Computed values

## amorphous oxide with a metal composition of In:Ga:Zn = 3:1:1, Zn atom (bonded to 4 O; 2.78 Å from the defect) at interstitial H (charge -1; as H on metal; nearest metals Zn at 1.7 Å, In at 1.8 Å, Zn at 2.8 Å, Ga at 3.1 Å and In at 3.2 Å)
HSE06 on r2SCAN geometries results
remark: such values missed their lab check; a learned potential made the glass; usually not the lowest form at this charge
QCC C_Q for Zn-67: 34.4 MHz

## amorphous Ga-Zn mixed oxide with a molar Ga-to-Zn ratio of 1:5, Zn atom (bonded to 4 O at 1.93 to 2.12 Å), quenched, defect-free, sample ID 4
r2SCAN with semicore states results
remark: such values missed their lab check; a learned potential made the glass
QCC C_Q for Zn-67: 18.8 MHz

## amorphous Ga-Zn mixed oxide with a molar Ga-to-Zn ratio of 1:1, Zn atom (bonded to 4 O at 1.90 to 2.15 Å), quenched, defect-free, sample ID 3
r2SCAN with semicore states results
remark: such values missed their lab check; a learned potential made the glass
QCC C_Q for Zn-67: -30.7 MHz

## amorphous Ga-Zn oxide (Ga:Zn = 1:2), Zn atom (bonded to 4 O at 1.91 to 2.26 Å), defect-free, quenched sample 5
r2SCAN with semicore states results
remark: such values missed their lab check; a learned potential made the glass
QCC C_Q for Zn-67: 34.4 MHz